Calculated properties

## HF/Ge(100) at a coverage of 3.1 HF per nm² (starting from the clean p(2×2) buckled-dimer surface), recoil ejection of GeF from the surface, kick along the outward normal to the group GeF as a whole, which has 3 Ge-Ge bonds to the surface and whose Ge lies 1.66 Å below the highest atom, 1.28 nm² cell at 0 K, one trajectory after a recoil of 6.811 eV
r2SCAN molecular dynamics results
mag. moment on the GeF (atomic spheres, 14.8 fs): 0.00 Bohr magnetons
mag. moment on the GeF (atomic spheres, 29.8 fs): 0.00 Bohr magnetons
mag. moment on the GeF (atomic spheres, 46.3 fs): 0.00 Bohr magnetons
mag. moment on the GeF (atomic spheres, 67.3 fs): 0.03 Bohr magnetons
mag. moment on the GeF (atomic spheres, 89.8 fs): 0.00 Bohr magnetons
mag. moment on the GeF (atomic spheres, 115.3 fs): 0.00 Bohr magnetons